Simulation summary

[PW6B95-D3(BJ)//ωB97X-D3(BJ)] gas-phase formation of Ir(CH3O)(CO)3 and HCl from IrCl(CO)3 and CH3OH by protonolysis (remark: the same calculation in ωB97M-V missed its lab check on transition metals' reaction enthalpies): ΔrH(298 K) = 92.2 kJ/mol
[r2SCAN-D4//PBE0-D3(BJ)] gas-phase reaction WO2I2 + SiH4 → WO2HI + SiH3I (remark: not checked against measurements): ΔH_rxn at 298 K = 62.0 kJ/mol
[PBE0-D3(BJ)] gas-phase reaction Ti(NEt2)4 + HF → TiF(NEt2)3 + HNEt2 (remark: not checked against measurements): ΔH_rxn at 298 K = -122.4 kJ/mol, reaction entropy ΔSr (298 K, 1 bar) = 42 J/(mol K)
[PBE0-D3(BJ)] gas-phase reaction In(NMe2)3 + H2S → In(NMe2)2(SH) + HNMe2 (remark: not checked against measurements): ΔH_rxn at 298 K = -94.1 kJ/mol, reaction entropy ΔSr (298 K, 1 bar) = 35 J/(mol K)
[r2SCAN-D4//PBE0-D3(BJ)] the gas-phase reaction SiMe2(NMe2)2 + H2O → SiMe(NMe2)2(OH) + CH4: ΔH_rxn at 298 K = -118.6 kJ/mol
[PBE0-D3(BJ)//ωB97X-D3(BJ)] the gas-phase abstraction Zn(CH3)2 + CH3 → Zn(CH2)(CH3) + CH4: ΔrH(298 K) = -18.7 kJ/mol
[PBE0-D3(BJ)] gas-phase reaction Rh(acac)3 + NH3 → Rh(NH2)(acac)2 + Hacac, acac: acetylacetonato (remark: not checked against measurements): ΔH_rxn at 298 K = 139.0 kJ/mol, reaction entropy ΔSr (298 K, 1 bar) = 75 J/(mol K)
[rev-vdW-DF2//PBE0-D3(BJ)] gas-phase reaction CH3C(O)CHCO → OCCHCO + CH3 (remark: not checked against measurements): ΔrH(298 K) = 331.2 kJ/mol
[PW6B95-D3(BJ)//ωB97X-D3(BJ)] ligand-exchange reaction Ni(tmeda)Cl2(g) + AlH(CH3)2(g) → NiH(tmeda)Cl(g) + Al(CH3)2Cl(g), tmeda: tetramethylethylenediamine (remark: not checked against measurements; a ground state's spin is unsure): ΔrH(298 K) = -1.0 kJ/mol
[ωB97M(2)//PBE0-D3(BJ)] the gas-phase reaction SiH2Br2 + HF → SiHFBr2 + H2: ΔH_rxn at 298 K = -124.5 kJ/mol
[PW6B95-D3(BJ)//ωB97X-D3(BJ)] gas-phase reaction MoO2Br2 + SiF(OH)(OSiH3)2 → MoO2(OSiF(OSiH3)2)Br + HBr, second reactant: a molecular model of a silanol beside a fluoride; surface modeled: silica (remark: not checked against measurements): ΔrH(298 K) = 5.6 kJ/mol
[CCSD(T)//ωB97X-D3(BJ)] addition MoOCl4(g) + H2O(g) → Mo(OH)2Cl4(g) (remark: not checked against measurements): ΔrH(298 K) = 75.4 kJ/mol
[CCSD(T)//PBE0-D3(BJ)] gas-phase reaction Cu(OiPr) → CuH + Me2CO (remark: not checked against measurements): ΔH_rxn at 298 K = 52.1 kJ/mol
[PBE0-D3(BJ)] the gas-phase reaction Rh(acnac)3 + NH3 → Rh(NH2)(acnac)2 + Hacnac, acnac: 4-methylamino-3-penten-2-onato (remark: not checked against measurements): ΔH_rxn at 298 K = 145.5 kJ/mol, reaction entropy ΔSr (298 K, 1 bar) = 92 J/(mol K)
[r2SCAN-D4//PBE0-D3(BJ)] the gas-phase reaction ZrCl3(NEt2) → ZrHCl3 + EtN=CHMe (remark: not checked against measurements): ΔH_rxn at 298 K = 219.8 kJ/mol
[ωB97M(2)//PBE0-D3(BJ)] gas-phase reaction Ir(MeCp)(chd) + NH3 → Ir(NH2)(chd) + MeCpH, chd: 1,3-cyclohexadiene (remark: not checked against measurements): ΔH_rxn at 298 K = 216.6 kJ/mol
[CCSD(T)//PBE0-D3(BJ)] gas-phase reaction Al(CH2CHCH2)(C2H5)2 → Al(CH2CHCH2) + CH3CH2CH2CH3 (remark: not checked against measurements): ΔrH(298 K) = 95.4 kJ/mol
[CCSD(T)//ωB97X-D3(BJ)] gas-phase abstraction pathway from ReCl5 + H to ReCl4 + HCl (remark: the same calculation in ωB97M-V missed its lab check on transition metals' reaction enthalpies; strong spin-orbit coupling is left out): ΔrH(298 K) = -169.7 kJ/mol
[optB88-vdW//PBE0-D3(BJ)] gas-phase reaction MoOCl3 → MoOCl2 + Cl: ΔrH(298 K) = 352.7 kJ/mol
[CCSD(T)//PBE0-D3(BJ)] gas-phase reaction Al(C2H5)F2 → AlHF2 + C2H4 (remark: the same calculation in ωB97M-V missed its lab check): ΔrH(298 K) = 119.5 kJ/mol
[RPBE//PBE0-D3(BJ)] gas-phase reaction PtF3 → PtF2 + F (remark: not checked against measurements; spin-orbit coupling is treated only roughly): ΔrH(298 K) = 229.2 kJ/mol
[ωB97M-V//PBE0-D3(BJ)] gas-phase reaction BEt3 → BHEt2 + C2H4 (remark: not checked against measurements): ΔH_rxn at 298 K = 138.9 kJ/mol, Gibbs free energy change of the reaction at 298 K and 1 bar = 88 kJ/mol, Gibbs free energy change of the reaction at 500 K and 1 bar = 53 kJ/mol, Gibbs free energy change of the reaction at 700 K and 1 bar = 18 kJ/mol
[PBE0-D3(BJ)] gas-phase reaction SiH2(NHtBu)2 → SiH(NHtBu) + tBuNH2 (remark: not checked against measurements): ΔH_rxn at 298 K = 211.9 kJ/mol, reaction entropy ΔSr (298 K, 1 bar) = 180 J/(mol K)
[rev-vdW-DF2//PBE0-D3(BJ)] gas-phase reaction SiCl3OCH(CH2N(CH3)2)(CH3) → CH3CHCHN(CH3)CH3 + SiCl3OH (remark: not checked against measurements): ΔrH(298 K) = 40.6 kJ/mol